First-principles data

## a Ge vacancy near the interface of GeO2 on Ge(001), 8.4 Å into the Ge from interface 2, at a site bonded to 4 Ge
HSE06 results
remark: one site in one model; not converged with the cell's size; this method missed its lab check
vertical level above valence band of Ge (charge -1 to -2): 0.31 eV
relaxation energy after the vertical transition (charge -1 to -2): 0.14 eV
vertical level above valence band of Ge (charge -2 to -1): 0.04 eV
relaxation energy after the vertical transition (charge -2 to -1): 0.13 eV
mass-weighted displacement ΔQ between the charge states (-1/-2): 3.2 amu^½ Å

## gaseous Sn(C16H36N3O)2 (C16H36N3O has SMILES CC(C)(C)NCC([O-])(CNC(C)(C)C)CNC(C)(C)C), from the crystal with space group P21/c, 4 formula units per primitive cell
rev-vdW-DF2 results
dipole moment: 0.83 D
mean Sn-O bond length: 2.111 Å
mean Sn-N bond length: 2.504 Å

## P_Si + H near the 4H-SiC/SiO₂ interface (polar faces), 3.2 Å into the 4H-SiC from interface 1, the Si face, (0001), of 4H-SiC against SiO2
HSE06 results
remark: one site in one model; shallow levels aren't counted; the passivant doesn't stay bonded at the defect
stable charge with the Fermi level at the VBM of 4H-SiC: 2 e
stable charge with the Fermi level at the CBM of 4H-SiC: 0.00 e

## alpha-quartz silicon dioxide (P3₂21), pair made of a vacancy on the oxygen sublattice and hydrogen at an interstitial site, net spin 0 μB at charge +3 and 1 μB at charge +2
HSE06 results
remark: one charge is never the lowest (negative U); the pair isn't bound at some charges; an unsure charge correction; the carrier changes its orbital on the way; such barriers missed their lab check, and real ones can be far lower
classical capture barrier from the configuration-coordinate curves (hole capture at charge +2): 0.28 eV
Marcus capture barrier (hole capture at charge +2): 0.11 eV

## hexagonal gallium(III) nitride, molybdenum at an interstitial site, charge +1, spin 1/2, about C3v symmetry, nucleus: N with 4 Ga at 1.92 to 2.20 Å and 1 Mo at 2.25 Å, 2.25 Å from the atom with the most spin, mean of 3 alike
HSE06 results
principal ¹⁴N hyperfine value (smallest in size): -0.88 MHz
principal ¹⁴N hyperfine value (middle in size): -0.91 MHz
principal ¹⁴N hyperfine value (largest in size): 5.69 MHz
core-polarization part of the isotropic ¹⁴N hyperfine coupling: -1.97 MHz

## nitrided SiO₂/Si(110), added O atom (bonded to 2 Si at 1.61 to 1.64 Å with an angle of 140°; 0.1 Å into the amorphous SiO2 from the interface) at an N dangling bond (backed by two Si) with O in place of the N (charge 0; 0.1 Å into the amorphous SiO2 from the interface) in a stack
r2SCAN ΔSCF on HSE06 geometries results
remark: atoms' shifts narrowly missed their lab check; one small model of the interface
core-level O 1s binding-energy shift (relative to the mean line inside the amorphous SiO2 without the defect): -1.05 eV

## oxygen atom transfer between Rh(CH₂CHCH₂)(CO)₂ and N₂O to give RhO(CH₂CHCH₂)(CO)₂ and N₂ in the gas phase
r2SCAN-D4//ωB97X-D3(BJ) results
remark: the same calculation in ωB97M-V missed its lab check on activation energies; part of the path wasn't followed, so the barrier may be higher; a far lower saddle may exist
activation enthalpy at 298 K (from separated reactants, singlet path): 167.0 kJ/mol

## hydroxylated monoclinic ZrO₂ (1̄11) facet with 4.5 μ-OH groups per nm², surface O atom (bonded to H and Zr, and to Al of the adsorbate; 0.4 Å above the adsorbate-free surface's top heavy atom) beside intact adsorbed AlMe2(OiPr), coverage 0.75 per nm²
HSE06 ΔSCF on r2SCAN+rVV10 geometries results
remark: its lab check passed, but had no case like this; a bond of the surface opens
core-level O 1s binding energy (from the vacuum level of the adsorbate-free surface, calibrated to one measured line): 536.92 eV
core-level O 1s binding-energy shift (relative to the substrate's own line): 2.29 eV

## wurtzite Al0.75Sc0.25N with Si on 4.17% of the cation sites and C on 4.17% of the anion sites, stress-free, one quasi-random Al34Sc12Si2C2N46 cell, lowest unconstrained path found for polarization reversal in 48 formula units
r2SCAN+rVV10 results
remark: not checked against measurements
switching barrier: 86.7 meV per formula unit

## amorphous In-Ga oxide (In:Ga = 1:2), O atom (of a hydroxyl; neighbours Ga at 1.93 Å (which has 5 O), In at 2.41 Å (7 O); H at 0.971 Å; 0.97 Å from the defect) at interstitial H (charge +1; as a hydroxyl; nearest metals Ga at 2.3 Å, In at 2.7 Å, Ga at 3.1 Å, In at 3.3 Å and Ga at 3.3 Å)
LAK with a full core hole on r2SCAN geometries results
remark: such values missed their lab check; a learned potential made the glass
shift of the onset of the O K-edge absorption (relative to the same atom without the defect): 1.90 eV
shift of the centroid of the O K-edge absorption (relative to the same atom without the defect): 0.76 eV

## sapphire (aluminium oxide), pair made of a zinc dopant on an aluminum site and a zinc dopant on an aluminum site, charge +1, spin 3/2, about C1 symmetry, nucleus: O with 3 Al at 1.89 to 1.98 Å and 1 Zn at 2.09 Å, 2.57 Å from the atom with the most spin
HSE06 results
remark: the ground state is unsure
principal ¹⁷O hyperfine value (smallest in size): 5.61 MHz
principal ¹⁷O hyperfine value (middle in size): 6.33 MHz
principal ¹⁷O hyperfine value (largest in size): -44.1 MHz
core-polarization part of the isotropic ¹⁷O hyperfine coupling: 14.2 MHz

## hafnon (hafnium orthosilicate), pair made of a fluorine dopant on an oxygen site and a vacancy on the silicon sublattice, charge -3, atom: F with 2 Hf at 2.02 to 2.21 Å and 2 O at 2.38 to 2.58 Å, part of the defect
r2SCAN results
Bader charge of F (ground state): -0.73 e